{"formula": "amorphous SiB0.265C0.824N0.853 (2.743 g/cc)", "xc": "DFT-r2SCAN", "remark": "a learned potential made the glass", "static dielectric constant": 9.58}
{"formula": "amorphous aluminum strontium oxide (Sr/(Al+Sr) = 0.4)", "xc": "DFT-r2SCAN", "remark": "a learned potential made the glass", "static dielectric constant": 10.0}